First-principles data

1. monoclinic Sr2FeNbO6 (strontium iron niobate) in P2_1/c, neutral Nb(Fe) center, 40-site supercell: r2SCAN+rVV10 (remark: not the ground state) theoretical largest gap near EF 0.708 eV, theoretical energy of the lowest unoccupied state relative to the highest occupied state 0.000 eV [expt.: undoped Sr2FeNbO6 (cubic double perovskite, Fm-3m): band gap = 2.06 eV]
2. HfTa2SnSe8 in P2/m, neutral Ta vacancy, 36-atom cell: HSE06+D3(BJ) DOS within ~0.4 eV of EF 0.117 states/eV per atom